Computed values

At the DFT-r2SCAN level, Tl3ReO5 (space group R-3) shows a crystallographic density Dx of 6.30 g/cm³ and a crystal binding energy relative to isolated atoms of 4.34 eV atom⁻¹.

According to DFT-r2SCAN, SrYCo2O6 (space group Cm) has a crystallographic density Dx of 5.98 g/cm³, an energy above the convex hull of competing phases of 111 meV per atom and a crystal binding energy relative to isolated atoms of 5.48 eV atom⁻¹.